Calculated properties

Calculations on trigonal NaLiSO4 with DFT (r2SCAN) yield a mean Bader charge (Na) of 0.91 e, a mean Bader charge (Li) of 0.91 e, a mean Bader charge (S) of 4.09 e and a mean Bader charge (O) of -1.48 e.

With r2SCAN+U+rVV10, we obtain for NiIrCl6 in P-31c, no. 163 an electrons per atom (filled shells, Ni 3d) of 8.3, a band centre from the Fermi level (filled shells, Ni 3d) of -3.72 eV, an electrons per atom (filled shells, Ir 5d) of 7.1, a band centre from the Fermi level (filled shells, Ir 5d) of -3.04 eV, an electrons per atom (filled shells, Cl 3p) of 5.3 and a band centre from the Fermi level (filled shells, Cl 3p) of -3.00 eV.